Computed values

| compound | symmetry | theory | remark | result |
|---|---|---|---|---|
| ZnCu$_{2}$SiTe$_{2}$S$_{2}$ | C2, no. 5 | DFT-r2SCAN | without LO-TO splitting | highest-frequency Γ mode without LO–TO splitting 458 1/cm |
| MnBi$_{2}$F$_{12}$ | P1, no. 1 | r2SCAN+U | - | first moment of the normalized bismuth partial phonon density of states 123 1/cm; first moment of the normalized manganese partial phonon density of states 372 1/cm; first moment of the normalized fluorine partial phonon density of states 300 1/cm |